Computed values

compound	symmetry	case	method	four-phonon scattering fraction for heat-carrying modes at 600 K from the Boltzmann transport equation with r2SCAN [%]	phonon mean free path at 50% cumulative lattice thermal conductivity at 600 K (BTE, r2SCAN) [nm]
rhombohedral BaTiO3	R3m	temperature: 600	DFT-r2SCAN	12	10.6